First-principles data

[optB88-vdW//rev-vdW-DF2] reaction 3 Ir(EtCp)(cod)(g) + 10 SiH3Cl(g) → Ir3Si5(s) + 3 cyclo[C(CHCH3)CHCHCHCH](g) + 3 CHCCCH(g) + 5 SiCl2(g) + 6 C2H2(g) + 51/2 H2(g), cod: 1,5-cyclooctadiene (remark: this method missed its lab check, putting depositions too far uphill): electronic reaction energy ΔE_r = 32.67 eV, free energy change of the reaction at 200 °C, 1 bar of each gas = 8.39 eV, free energy change of the reaction at 300 °C, 1 bar of each gas = 4.16 eV, free energy change of the reaction at 400 °C, 1 bar of each gas = -0.14 eV
[optB88-vdW//rev-vdW-DF2] *Ti(CH3)2 → *Ti(CH2)(CH3) + *H on C54-TiSi2(111) (Si-terminated) (remark: this method puts whole depositions too far uphill): energy change of the surface reaction, each species adsorbed on its own = 0.05 eV
[HSE06 on r2SCAN geometries] amorphous In-Ga-Zn oxide (In:Ga:Zn = 2:2:1), O atom (bonded to 2 In and 1 Ga at 1.82 to 2.18 Å), defect-free, quenched sample 1 (remark: such values missed their lab check; a learned potential made the glass): ¹⁷O C_Q = 6.34 MHz
[LAK on r2SCAN geometries] non-crystalline Ga2O3, O atom (bonded to 3 Ga; 2.89 Å from the defect) at an O vacancy (charge 0; the missing O was bonded to 3 Ga; nearest metals Ga at 1.4 Å, Ga at 1.6 Å, Ga at 2.1 Å, Ga at 3.0 Å and Ga at 3.4 Å) (remark: such values missed their lab check; a learned potential made the glass): ¹⁷O C_Q = 4.48 MHz
[one-shot HSE06 on r2SCAN+rVV10 orbitals and geometries] brookite TiO2(210) (Pbca, free-standing slab, 3 cation layers), indices in the a, b, c = 9.2, 5.4, 5.1 Å setting, adsorbate-free (remark: not checked against measurements; these methods wrongly put other TiO2 phases below rutile): ΔE vs. bulk rutile (P42/mnm) = 233.7 meV per cation, E_rel of the parent bulk (ref. bulk rutile, P42/mnm) = -42.7 meV per cation
[RPBE//r2SCAN+rVV10] otherwise hydrogen-terminated Si(001) 2x1 surface, reaction GeH4(g) → GeH3* + H* (dissociative adsorption) at neighbouring atoms of two dimers in one row (bare Si and bare Si), 2.36 nm² surface cell (remark: r2SCAN+rVV10 missed its lab check on barriers; the saddle may be that of another motion): energy barrier measured from the adsorbed state = 0.05 eV, energy of the transition state above the separated reactants = 0.04 eV, activation energy of the reverse reaction = 2.22 eV
[ωB97M-V/SMD//B3LYP-D4] the aqueous cleavage of the Si-Ge bond of SiH(GeH3)(SiH3)-GeH3 (a cluster model of SiGe) by F⁻, 3 further explicit waters, etchant at 1 mol/L, associative path (remark: this method missed its lab check): ΔG_RC relative to isolated reactants (T = 25 °C) = 34.9 kJ/mol, first transition-state free energy referenced to the reactants at infinite separation (silicon–fluorine bond formation, 25 °C) = 56.4 kJ/mol, Gibbs free energy of the first intermediate (adduct) relative to the separated reactants at 25 °C = 51.0 kJ/mol, Gibbs free energy of the second intermediate (bond cleaved, new group on the central atom) relative to the separated reactants at 25 °C = 72.6 kJ/mol, G(TS3) − ΣG(isolated reactants) for Si–O bond making with H transfer at 25 °C = 95.0 kJ/mol, relative Gibbs energy of the post-reaction complex (25 °C, separated reactants as zero) = -8.7 kJ/mol
[RPBE ΔSCF on r2SCAN+rVV10 geometries] clean W(110), S atom (in C6H5S; bonded to C, and to 3 W of the surface) of reacted PhSH (split into C6H5S (on W) and H (on W)), adsorbed at an areal density of 0.88/nm² (remark: its lab check passed, but had no case like this; other products may be lower): binding energy E_b of the sulfur 2p3/2 level with respect to the Fermi energy after calibration to one experimental line = 163.07 eV
[r²SCAN] a-InGaZnO (In:Ga:Zn = 1:3:6), Zn atom (bonded to 4 O; to 3 O without the defect; 2.63 Å from the defect) at interstitial H (charge -1; as a hydroxyl; nearest metals Zn at 2.5 Å, Zn at 2.6 Å, Zn at 2.7 Å, Ga at 2.8 Å and Ga at 2.8 Å) (remark: not checked against measurements; a learned potential made the glass; metals trap two of the electrons, and in HSE06 such forms are almost never as stable as charge +1; without the cell's charged background, about 0.2 eV higher per unit of positive charge; with the core hole its sign may differ): Zn 1s binding energy shift in the initial-state approximation, relative to the Zn mean in the pristine film = 0.20 eV, initial-state Zn 1s core-level binding energy shift relative to the same atom in the defect-free structure = -0.85 eV
[rev-vdW-DF2] the reaction RhH(PF3)4* → RhH(PF3)3* + PF3* on Si-terminated MnP-type RhSi(011) (axes b < a < c) (remark: this method missed its lab check): transition-state energy relative to the adsorbed reactant = 0.50 eV, E_a,app (from the gas-phase reactant) = -0.13 eV
[ωB97M-V/SMD//B3LYP-D4 with no outer waters] aqueous species Sn(C2O4)(OH)2²⁻, distorted seesaw, singlet, ligand bound by 2 carboxyl O; ligand, in any protonation state: oxalate: IAO charge on Sn = 1.01 e, intrinsic atomic orbital charge on the oxalate ligand = -1.69 e, mean q_IAO per OH ligand = -0.66 e, IAO charge on the most positive H = 0.366 e
[RPBE] Zn solute at the Σ9(114)[1-10] STGB in bcc Mo, A = 0.84 nm² per solute (remark: only its sign in r2SCAN was checked against measurements): Rice-Wang change in cleavage work per impurity atom (negative when embrittling), impurity left in place on cleavage = -1.08 eV
[r2SCAN on r2SCAN+rVV10 geometries] clean Ru(0001), surface Ru atom (bonded to 9 Ru, and to S of the adsorbate; level with the adsorbate-free surface's top heavy atom; one of 2 alike) beside the adsorbed product of the step EtSH → SEt* + H* (EtSH dissociates at a bond to H), adsorbed at an areal density of 0.99/nm² (remark: the product may have lower forms): Bader effective charge of ruthenium in the ground state = 0.04 e, Bader charge of Ru with the core hole (hole charge included) = -0.25 e
[r2SCAN + SOC + Boltzmann transport with a constant relaxation time] LaNi2In (Pmma), r2SCAN structure, axes b < a < c (remark: the same calculation in r2SCAN missed its lab check on Hall coefficients for a constant mean free path): initial slope dρ_H/dB of the ordinary Hall resistivity for B ∥ a at 295 K (negative if electron-like) = 2.07 ×10⁻¹⁰ m³/C, ordinary R_H (B ∥ b, B → 0, 295 K) = -6.17 ×10⁻¹⁰ m³/C, low-field ordinary Hall coefficient R_H at 295 K for B ∥ c = -0.054 ×10⁻¹⁰ m³/C, 295 K ordinary Hall coeff. (low field, avg. over directions, − for electrons, + for holes) = -1.38 ×10⁻¹⁰ m³/C
[LDA] wurtzite-type GaN with calcium substituted on 8.33% and silicon on 8.33% of the cation sites, (0001) film, -2% epitaxial strain, one Ga40Ca4Si4N48 SQS supercell (remark: not checked against measurements): κ_⊥ (static, perpendicular to c, fixed strain) = 9.77, ε_∥(0) for E ∥ c at fixed strain = 11.10
[DD-RSH-CAM] ordered Hf0.5Zr0.5O2 (No. 2), tantalum on the hafnium site, ordered phase of the alloy: d_min(Ta–O), q = -2 = 2.11 Å, Ta dopant offset from the lattice site at q = -2 = 0.09 Å
[GGA-PBEsol] amorphous HfO2 with 6.7 OH per nm², band of the O-H stretch of OH bonded to two Hf (the 2nd highest in wavenumber of 3 such; 2 modes per cell), 1.2 nm² cell (remark: not checked against measurements; one small patch, and a learned potential made the glass): IR band intensity per simulation cell (electric field along the surface normal) = 65 km/mol
[rev-vdW-DF2] AlH2Cl(ads) → AlH2(ads) + Cl(ads) on the Ir(111) surface (remark: this method missed its lab check; the barrier may be far too high, as the path may not begin at the reactant's lowest pose): E_a,app (from the gas-phase reactant) = -2.80 eV
[CCSD(T)//ωB97X-D3(BJ)] the gas-phase dissociative ionization e⁻ + H2NCH2CH2NH2 → NH2CH2CH2NH + H⁺ + 2 e⁻, parent molecule: ethylenediamine: thermochemical onset at 0 K = 17.81 eV
[r2SCAN+rVV10] β-Si3N4(0001) functionalized with NH2 at 6.0/nm² and NH at 6.0/nm², band of the scissor of NH2 bonded to Si (mixed with the antisymmetric deformation of CH3 bonded to N; one mode per cell) at the reacting site after the step N-H* + SiMe2(NMe2)2 → N-SiMe(NMe2)2* + CH4, cell area 1.5 nm² (remark: such values missed their lab check in r2SCAN+rVV10; the product may have lower forms): ω_harm = 1539 cm^-1, harmonic wavenumber after deuteration (H → D) = 1151 cm^-1
[RPBE] adsorbed H monomer on the clean (001) surface of beta-Mo2N (remark: the same calculation in r2SCAN+rVV10 missed its lab check on barriers): lowest hopping diffusion barrier = 0.296 eV, hopping diffusion barrier along the second easiest direction = 0.305 eV
[HSE06 on r2SCAN+rVV10 geometries] Cd-substituted Pbca Hf0.5Zr0.5O2 (antipolar orthorhombic), Cd/(all cations) = 6.25%, compensating O vacancy site fraction = 3.12%, fully relaxed, single Hf15Zr15Cd2O62 SQS (remark: not checked against measurements): HOMO offset relative to the polar orthorhombic Pca2_1 phase, with levels aligned at the anions = -0.15 eV, CBO with respect to the polar Pca21 phase, aligned at the anions = 0.01 eV
[r2SCAN+rVV10] monoclinic HfO2 (P21/c) alloyed with Ce at 3.12% of the metal sites, fully relaxed, single Hf31CeO64 SQS: shortest pseudocubic lattice parameter = 5.105 Å, length of the middle pseudocubic axis = 5.195 Å, longest edge of the pseudocubic cell = 5.272 Å
[ωB97M-V//ωB97X-D3(BJ)] gaseous Sc(vinyl)Cl, name: chloro(vinyl)scandium (remark: not checked against measurements): electron affinity (adiabatic) = 0.89 eV